DFT results

PBEsol ΔSCF on r2SCAN+rVV10 geometries gives an O atom (in C4H13N2OZr; bonded to H and Zr; accepting an H bond from O) of the adsorbed product of the step O-Zr(NMe2)3* + H2O → O-Zr(NMe2)2(OH)* + HNMe2 (earlier: Zr(NMe2)4 binds at O-H and loses NMe2 as HNMe2) on (101) surface of α-cristobalite SiO2 with a single-silanol density of 4.9 nm⁻² (coverage 0.61 per nm²) (remark: not checked against measurements; the product may have lower forms) an oxygen 1s core-electron binding energy shift (ΔCEBE) from O bonded to 2 H in gaseous H2O of -2.48 eV.
r2SCAN ΔSCF gives Ge-site Si in alpha-quartz germanium dioxide (P3_121, #152) (charge 0, atom: O with 1 Si at 1.63 Å and 1 Ge at 1.74 Å, 1.6 Å from the defect) (remark: such values missed their lab check) an O 1s binding energy shift with respect to the pristine bulk of 0.14 eV, an initial-state component of the oxygen 1s XPS chemical shift, referenced to the defect-free host of -0.25 eV and a final-state contribution to the O 1s core-level shift relative to the perfect crystal of 0.39 eV.
HSE06 ΔSCF on HSE06+D3(BJ) geometries gives an O atom (bonded to 3 Hf at 2.05 to 2.29 Å; 6.3 Å into the amorphous HfO2 from the interface) in a stack of a-HfO2-coated WS2 monolayer (remark: atoms' shifts narrowly missed their lab check; one small model of the interface) an O 1s binding energy shift relative to the average inside the amorphous HfO2 of -0.33 eV.
r2SCAN ΔSCF predicts that Zr-site Cu in monoclinic zirconia (charge -3, atom: O with 2 Zr at 1.96 to 2.05 Å and 1 Cu at 1.97 Å, 2.0 Å from the defect) (remark: such values missed their lab check) has an O 1s core-level shift relative to the same site in the perfect crystal of -0.79 eV, an O 1s XPS chemical shift vs. the mean of all oxygen sites in the defect-free crystal of -1.01 eV, an O 1s BE shift due to initial-state effects, relative to the same lattice site in the pristine bulk of -0.70 eV and a final-state contribution to the O 1s core-level shift relative to the same site in the perfect crystal of -0.09 eV.
HSE06 ΔSCF on r2SCAN geometries predicts that an O atom (of a hydroxyl; neighbours Ga at 1.95 Å (which has 4 O), In at 2.29 Å (6 O); H at 0.974 Å; 0.97 Å from the defect) at interstitial H (charge -1; as a hydroxyl; nearest metals Ga at 2.4 Å, In at 2.5 Å, Zn at 2.6 Å, In at 2.7 Å and Zn at 2.7 Å) in amorphous InGaZnO4 (cooled at 270 K/ps) (remark: a learned potential made the glass; it may ionize in a larger cell; metals trap two of the electrons, and in HSE06 such forms are almost never as stable as charge +1; includes a lasting rearrangement of the glass; without the cell's charged background, about 0.2 eV higher per unit of positive charge) has an O 1s core-level shift (CLS) from the mean O binding energy in the pristine film of 1.46 eV.
r2SCAN ΔSCF on HSE06 geometries predicts that an O atom (bonded to 2 Si at 1.63 Å with an angle of 130°; 5.0 Å from the defect's centre; 4.4 Å into the amorphous SiO2 from the interface at the Ga face (0001) of GaN) at an O vacancy (charge 0; 3.6 Å into the amorphous SiO2 from the interface at the Ga face (0001) of GaN) in a stack of GaN with SiO2 films on its polar faces (remark: atoms' shifts narrowly missed their lab check; one small model of the interface) has a ΔBE(O 1s) vs. the interior mean of defect-free amorphous SiO2 of -0.22 eV.
PBEsol ΔSCF on r2SCAN+rVV10 geometries predicts that an O atom (bonded to C, and to Ti of the surface; O-C 1.23 Å, O-surface Ti 2.11 Å) of intact adsorbed Mo(CO)6 on clean TiN(100) surface (coverage 0.86 per nm²) (remark: not checked against measurements) has an O 1s XPS chemical shift (work function of the adsorbate-free surface added) from O bound to C in gas-phase molybdenum hexacarbonyl of -5.05 eV.
HSE06 ΔSCF on r2SCAN geometries gives an O atom (neighbours Ga at 1.81 Å (which has 4 O), Ga at 1.90 Å (6 O), In at 2.02 Å (5 O); 2.5 Å from the defect) at an O vacancy holding one H (charge +1; as H on metal; the missing O was bonded to 2 In and 2 Ga; nearest metals Ga at 1.8 Å, Ga at 2.2 Å, In at 2.3 Å, In at 2.7 Å and Ga at 3.5 Å) in amorphous oxide of In and Ga in the atomic ratio 1:2 (remark: not checked against measurements; a learned potential made the glass; includes a lasting rearrangement of the glass; without the cell's charged background, about 0.2 eV higher per unit of positive charge) an O 1s core-level shift (CLS) from the mean O binding energy in the pristine film of -0.08 eV.
PBEsol ΔSCF on r2SCAN+rVV10 geometries gives an O atom (in C4CrO4; bonded to C; one of 2 alike) of reacted Cr(CO)6 (split into C4CrO4 (on Ru) and 2 × CO (on Ru)) on bare (0001)-oriented ruthenium surface (coverage 0.99 per nm²) (remark: not checked against measurements; other products may be lower; a charge-transfer final state, so the main line may lie higher) an O 1s CLS vs. C-bonded O in gas-phase Cr(CO)6 (WF of the adsorbate-free surface added) of -2.91 eV.
HSE06 ΔSCF on r2SCAN geometries gives a defect pair of an O interstitial defect and Si-site As in 4H-silicon carbide (4H polytype, charge -1, on the Si site with 4 C at 1.88 to 1.89 Å, atom: O with 3 Si at 1.73 to 1.74 Å, part of the defect) (remark: such values missed their lab check) an O 1s XPS chemical shift vs. O on the C site (q = +2) of -5.03 eV.
r2SCAN ΔSCF on r2SCAN+rVV10 geometries predicts that an O atom (bonded to C, and to Hf of the surface; accepting an H bond from O) of intact adsorbed acetylacetone (enol) on pristine (001) facet of m-HfO2 (coverage 0.95 per nm²) (remark: not checked against measurements; the surface is metastable, as it has a lower form; at best metastable, as a reacted form is lower; a bond of the surface opens) has an O 1s binding energy minus that of O bonded to C in gaseous acetylacetone of 0.20 eV, an initial-state part of the O 1s shift (relative to O bonded to C in gaseous Hacac) of 1.52 eV and a final-state (screening) part of the O 1s shift (relative to O bonded to C in gaseous Hacac) of -1.32 eV.
LAK ΔSCF on r2SCAN geometries predicts that an O atom (neighbours In at 2.09 Å (which has 6 O), In at 2.14 Å (5 O), In at 2.17 Å (6 O), In at 2.20 Å (5 O); 3.01 Å from the defect) at an O vacancy (charge 0; the missing O was bonded to 4 In; nearest metals In at 1.6 Å, In at 1.8 Å, In at 2.2 Å, In at 2.5 Å and In at 3.6 Å) in amorphous In2O3 (remark: not checked against measurements; a learned potential made the glass) has an O 1s core-level shift (CLS) from the mean O binding energy in the pristine film of -0.20 eV.